Crystal	Symmetry	Case	Theory	Remark	Seebeck coefficient at 300 K (doping 1e+18 per cm³) [μV/K]	Seebeck coefficient at 300 K (doping 1e+19 per cm³) [μV/K]	Seebeck coefficient at 300 K (doping 1e+20 per cm³) [μV/K]	Seebeck coefficient at 300 K (doping 1e+21 per cm³) [μV/K]
monoclinic HgC4N2H4Cl2	No. 12	n-type conduction	HSE06 + SOC	-	-560	-363	-178	-49
orthorhombic BaLa2TiN4	No. 63	hole transport	r2SCAN + SOC	The undoped crystal's own electrons and holes change the coefficient by 10 μV/K or more up to 10¹⁸ per cm³ at 900 K, and the second set's often at heavier doping and lower temperature too. Those values hang on the gap, and on giving electrons and holes the same relaxation time. r2SCAN usually makes a gap too narrow. HSE06 gives these bands a gap of 1.95 eV	698	500	304	122
cristobalite-type BPO4	-	hole transport	r2SCAN + SOC	-	829	630	433	240
triclinic Na7Al3O8	No. 2	hole transport	HSE06 + SOC	The holes are so heavy that they may hop rather than move in bands, which the calculation assumes	753	554	356	155